crystal, space group, system, functional, remark, result
MgHf2O5, Cmcm, "(001) surface, 10.4 Å film", r²SCAN, -, ionization energy 5.64 eV
Si₂CGe(110) surface, Pmc2₁, 6.0 Å thick layer, PBE+D3, -, ionization energy 4.85 eV
α-NaHg(001) surface, -, 10.7 Å thick layer, GGA-PBE, -, work function 2.87 eV
zinc-blende GaAs(110) surface, -, 14.2 Å thick layer, GGA-PBE, -, mean distance to the nearest neighbour 2.484 Å; distance between the film's outermost nuclei 12.72 Å; shortest distance between two atoms 2.464 Å
CsKGeF₆, P3m1, -, GGA-PBEsol, doubtful: the cell and its end members may not have kept one structure, energy of mixing from K2GeF6 and Cs2GeF6 in the P-3 structure 9.667 meV/atom
ordered Hf₀.₅Zr₀.₅S₂, P2/m, "sheet, 2L", HSE06@PBE, -, computed band gap 1.96 eV
ordered ZnS₀.₅Se₀.₅, P4̄m2, "neutral vacant sulfur site, referenced to the elemental phases, 32 atoms per supercell, biaxial ε∥ = -1% in (001)", GGA-PBE, -, formation energy 3.53 eV
alpha-MgH2, P42/mnm, "(001) surface, 18.0 Å film", r²SCAN, -, computed smallest direct gap 4.705 eV
C40 NbSi₂(0001) surface, -, 11.0 Å thick layer, GGA-PBEsol, -, mean distance to the nearest neighbour 2.572 Å; distance between the film's outermost nuclei 8.826 Å; shortest distance between two atoms 2.544 Å
fcc Ti(110) surface, -, 10.0 Å thick layer, PW91, -, density of states within about 0.2 eV of the Fermi level 1.637 states/eV per atom
RuCu₄Al₁₀, R3̄m, "cadmium substitutional on aluminum (site 5 of 5), 10% Cd substitution", GGA-PBE, -, density of states within about 0.4 eV of the Fermi level 0.343 states/eV per atom
Ta₂W(110) surface, P4/mmm, 6.9 Å thick layer, r2SCAN+rVV10, -, density of states within about 0.2 eV of the Fermi level 1.156 states/eV per atom
InB₃N₄, Pm, -, GGA-PBEsol, -, volume 8.6 Å³/atom
ordered Sn₁.₅Si₁.₅N₄, Pm, "neutral interstitial xenon atom, 28-atom simulation cell, with respect to the elemental phases", r²SCAN, -, formation energy 4.17 eV
PbSb₂O₃S₃, Cm, "germanium substitutional on antimony, 1/6 substitution", HSE06@PBE, -, computed gap between filled and empty levels 1.255 eV; net spin moment of the cell 1 μB; largest spin moment on one atom 0.273 μB
Bi₂Se₃(010) surface, Pnma, 6.2 Å thick layer, LDA, -, electron affinity 3.88 eV